Simulation summary

Within DFT (PBEsol), tetragonal (P42/nmc) HfO2:La with La at a cation-site fraction of 12.5% and compensating V_O at an O-site fraction of 3.12% (clamped to the polar phase's (001) plane at +2% biaxial strain, in its own lowest orientation, one quasi-random Hf28La4O62 cell) (remark: not checked against measurements; the tetragonal cell is distorted, and is tetragonal only on average) is found to have a mean electronic dielectric constant of 5.01.
A Cl atom (in Cl3Hf; bonded to Hf; Cl-Hf 2.34 Å) of reacted HfCl4 (split into Cl3Hf (on Hf and O) and Cl (on Hf)) on clean surface of HfO2 in the amorphous phase (coverage 0.84 per nm²) was studied in PBEsol ΔSCF on r2SCAN+rVV10 geometries (remark: its lab check passed, but had no case like this; one small patch, and a learned potential made the glass; other products may be lower), where its Cl 2p3/2 core ionization energy (relative to the vacuum level of the surface with no adsorbate, calibrated using one experimental peak) equals 204.05 eV.
The reaction Ag(DME)* + Cl* → Ag vacancy + AgCl(DME)(g) (DME = 1,2-dimethoxyethane) at a top Ag atom (originally bonded to 4 Cl) on (100) facet of AgCl (1.81 nm² cell) was studied in ωB97M-V//r2SCAN+rVV10 (remark: not checked against measurements; the whole slab distorted, so it may not be the real surface), where its energy change on desorption of the etch product equals 2.87 eV.
Within harmonic transition-state theory on optB88-vdW//rev-vdW-DF2, the reaction Ir(EtCp)(chd)* → Ir(cyclo[CH2CHCHCHCHCH])(EtCp)* + H* on Ir(211) precovered with 7.7 NH per nm² (1.82 nm² cell, chd: 1,3-cyclohexadiene) (remark: the same calculation in rev-vdW-DF2 missed its lab check on clean surfaces' barriers; may be too fast, as any rise to the separated fragments isn't counted) is found to have a log10(sr) at 300 °C, with sr the reactive sticking coefficient without blocking by the layer of 0.0.
Within r2SCAN with semicore states, an O atom (bonded to 1 Ga and 3 Zn at 1.86 to 2.15 Å) in gallium zinc oxide (amorphous, 1 Ga per 5 Zn) (defect-free, quenched sample 3) (remark: such values missed their lab check; a learned potential made the glass) is found to have a ¹⁷O QCC (C_Q) of 3.14 MHz.
Within r2SCAN+rVV10, adsorbed TaCl5 on bare Pd(111) (coverage 0.95 per nm², intact) is found to have a slab deformation energy of 0.09 eV, a ΔE_def of the adsorbate of 2.14 eV, an adsorbate-surface interaction energy E_int at the adsorbed geometry of -5.15 eV, a nonlocal vdW term of the adsorption energy of -0.92 eV, a ZPE change on adsorption of 0.00 eV and a maximum harmonic frequency of the adsorbate of 351 cm⁻¹.
Within hybrid DFT (HSE06), Be on Zn's site in MgZn7Se8 (F-43m) (an ordered alloy, on the 24g site with 4 Se neighbours at a mean 2.46 Å, with the pure elements as reservoirs) (remark: not checked against measurements) is found to have a formation energy with the Fermi level at midgap of 0.06 eV, a lowest-formation-energy charge state at midgap of 0.00 e and a formation energy in the 0 charge state with the Fermi level at the valence band maximum of 0.06 eV.
Within r2SCAN+rVV10, a gain peak (mostly the symmetric C-H stretch of CH3 bonded to C) in the infrared difference spectrum (after less before, reacting groups only, field normal to the surface, 20 cm-1 line width) of the step EtSH → SEt* + H* (EtSH dissociates at a bond to H) on bare molybdenum (110) substrate (1.1 nm² cell) (remark: not checked against measurements; the product may have lower forms) is found to have an IR intensity gain per cell, expressed as a single line of equal peak height of 4.4 km/mol.
Interstitial As in GaAl3P4 (P-43m) (an ordered alloy, with the pure elements as reservoirs) was studied in r2SCAN with HSE06 band edges (remark: a lower state may be missing; not checked against measurements), where its formation energy with the Fermi level at midgap equals 3.73 eV and its lowest-formation-energy charge state at midgap equals 1 e.
A Hf(Y)-F(O) pair in cubic Y2O3 (Ia-3) (charge -2, spin 1, on the Y site with 6 O at a mean 2.28 Å, about C1 symmetry, nucleus: Hf with 5 O at 2.09 to 2.24 Å, part of the defect, 3.72 Å from the atom with the most spin) was studied in PBEsol on HSE06 geometries, where its atomic spin population (Voronoi partitioning) equals 0.148 electrons.
Within ωB97M-V/C-PCM//B3LYP-D4, the breaking of the silicon–nitrogen bond of Si(CH3)3-NHSiH3, a cluster mimicking SiCN, by the F⁻ anion with the NH4⁺ cation in water (3 further explicit waters, etchant at 1 mol/L, its parts already together, associative path) (remark: this method missed its lab check) is found to have a complexation free energy at 25 °C (reactant complex minus separated reactants) of 30.3 kJ/mol, a ΔG‡(TS1) vs. separated reactants (Si–F formation, 25 °C) of 85.1 kJ/mol, a Gibbs energy of the addition intermediate at 25 °C measured from the isolated reactants of 51.9 kJ/mol and a Gibbs free energy of the product complex relative to the separated reactants at 25 °C of 8.0 kJ/mol.
Within ωB97M-V/SMD//B3LYP-D4, Si-O bond scission in Si(CH3)2(OH)-OSiH3 (low-k OSG cluster model) by aqueous HF in the presence of HCl (3 further explicit waters, etchant at 1 mol/L, its parts already together, associative path) (remark: this method missed its lab check) is found to have an electronic energy of the product complex relative to the isolated reactants of -68.6 kJ/mol.
Within r2SCAN+rVV10, a gain peak (mostly the umbrella of CH3 bonded to Al) in the infrared difference spectrum (after less before, reacting groups only, field normal to the surface, 20 cm-1 line width) of the step AlMe3 → AlMe2* + Me* on bare rhodium (111) substrate (1.0 nm² cell) (remark: not checked against measurements; the product may have lower forms) is found to have an IR intensity gain per cell, expressed as a single line of equal peak height of 9.4 km/mol.
Within HSE06 ΔSCF on r2SCAN+rVV10 geometries, a surface Zr atom (bonded to 6 O, and to C of the adsorbate; 0.8 Å below the adsorbate-free surface's top heavy atom) beside intact adsorbed InMe3 on bare m-ZrO2(-111) surface (coverage 0.75 per nm²) (remark: its lab check passed, but had no case like this; less sure for a transition metal in a compound) is found to have a binding energy offset of the zirconium 3d5/2 photoemission peak from the substrate's own peak of 0.07 eV.
the second transition state in the aqueous cleavage of the Si-Si bond of SiH2F-SiH3 (a cluster model of silicon) by F⁻ with NH4⁺ (3 further explicit waters, etchant at 1 mol/L, its parts already together, associative path; at this point: Si-O forms and Si-Si breaks) was studied in B3LYP-D4/C-PCM, where its Si–Si_LG distance (LG: leaving group) equals 3.103 Å and its imaginary frequency magnitude equals 99 cm⁻¹.
Within rev-vdW-DF2, the band of the O-H stretch of OH bonded to In (one mode per cell) at the reacting site after the step In-O-H* + HfCl4 → In-O-HfCl3* + HCl (earlier: InMe3 binds at O-H and loses Me as CH4, then H2O replaces the grafted group's Me with OH, releasing CH4 (twice)) on α-cristobalite SiO2(101) with 4.9 single silanols per nm² (1.6 nm² cell) (remark: not checked against measurements; the product may have lower forms) is found to have an infrared intensity per cell for polarization perpendicular to the surface of 15 km/mol.